{"compound": "PdNiSi2", "space_group": "Pmn21", "method": "DFT-PBE", "density of states within about 0.2 eV of the Fermi energy [states/eV per atom]": 0.249}